Computed values

We ran r2SCAN+rVV10 on a shorted HfO2 FeCAP (Pca21 phase, (001) orientation) with IrAl(110) on both sides (8 cation planes thick, CsCl-type IrAl strained to fit the film, abrupt single-domain model, polarization counted from cubic fluorite, polarized from bottom to top, with one O moved from the film's outermost layer into the electrode at the top interface, one per 79 Å², neutral cell) (remark: not checked against measurements) and found that its post-relaxation distance from the vacant lattice site to the closest O is 2.21 angstrom, its post-relaxation distance from the vacant lattice site to the closest Ir is 1.95 angstrom, its post-relaxation distance from the vacant lattice site to the closest Hf is 1.87 angstrom, its post-relaxation distance from the vacant lattice site to the closest Al is 2.92 angstrom, its relaxed d_min(O–Ir) for the moved O is 2.07 angstrom and its relaxed d_min(O–Al) for the moved O is 1.81 angstrom.